Computed values

Pb2CaTa3O9 (space group P4/mmm), +1% biaxial strain in the (001) plane
functional: PBEsol
perpendicular strain ε⊥ along the (001) normal: -0.523 %

N2 Se2 V1 W1 (space group P4/mmm, #123), biaxially strained by +1.5% in the (001) plane
functional: PBE+D3(BJ)
perpendicular strain ε⊥ along the (001) normal: -0.694 %

Co1 Sn2 (space group I4/mcm, #140), biaxially strained by -1.5% in the (001) plane
functional: PBEsol
perpendicular strain ε⊥ along the (001) normal: 1.063 %

NbZrO4 (space group P-4m2), -1.2% biaxial strain in the (001) plane
functional: PBEsol
perpendicular strain ε⊥ along the (001) normal: 0.651 %

As2 Ni2 Sr1 (space group I4/mmm, #139), biaxially strained by +2% in the (001) plane
functional: PBE
perpendicular strain ε⊥ along the (001) normal: -3.679 %

Cd2 Se3 Zn1 (space group I-4m2, #119), biaxially strained by +3% in the (001) plane
functional: r2SCAN
perpendicular strain ε⊥ along the (001) normal: -4.149 %

C8 Ta7 Zr1 (space group I4/mmm, #139), biaxially strained by +1.2% in the (001) plane
functional: PBEsol
perpendicular strain ε⊥ along the (001) normal: -0.386 %

MoFe2Al (space group I4/mmm), +1.5% biaxial strain in the (001) plane
functional: PBEsol
perpendicular strain ε⊥ along the (001) normal: -1.088 %

Al4 Ba1 Pb1 Te8 (space group P422, #89), biaxially strained by -3% in the (001) plane
functional: PBE
perpendicular strain ε⊥ along the (001) normal: 1.323 %

BaMg2Pb2 (space group P4/nmm), +1.5% biaxial strain in the (001) plane
functional: PBEsol
perpendicular strain ε⊥ along the (001) normal: -1.357 %

Fe1 Mn1 Ni6 (space group P4/mmm, #123), biaxially strained by +0.8% in the (001) plane
functional: PBE
perpendicular strain ε⊥ along the (001) normal: -0.886 %

Al2 As3 Ga1 (space group I-4m2, #119), biaxially strained by -2% in the (001) plane
functional: PBE
perpendicular strain ε⊥ along the (001) normal: 1.800 %

layered perovskite Sr2RuO4 (space group I4/mmm), -0.8% biaxial strain in the (001) plane
functional: PBE
perpendicular strain ε⊥ along the (001) normal: 0.529 %

Ba1 Hf2 O6 Pb1 (space group P4/mmm, #123), biaxially strained by -1.6% in the (001) plane
functional: r2SCAN
perpendicular strain ε⊥ along the (001) normal: 0.895 %

Cd3 O5 Si1 (space group P4/nmm, #129), biaxially strained by +1% in the (001) plane
functional: PBEsol
perpendicular strain ε⊥ along the (001) normal: -1.281 %

AgInSe2 (space group P4/nmm), -1.5% biaxial strain in the (001) plane
functional: PBEsol
perpendicular strain ε⊥ along the (001) normal: 3.082 %